crystal, symmetry, system, method, result
orthorhombic Br2 Li1 O4 Sb3, Amm2, -2% biaxial strain in the (100) plane, DFT (PBEsol), harmonic mean of the directional hole effective masses 0.687 m₀; E(ε) − E(0) 6.000 meV/atom; mean in-plane stress (negative in compression) -2.952 GPa
cubic Li1 Ni1 Sn1 Tb1, F-43m, -, DFT (PBEsol), highest spin moment of any atom 5.809 μ_B
tetragonal C3 Ge4 Si1, I-42m, +1.5% biaxial strain in the (100) plane, r2SCAN meta-GGA, volume 14 Å^3/atom
trigonal Hf2 S4 Se2 Ti1, P-3m1, -, rev-vdW-DF2, volume 22 Å^3/atom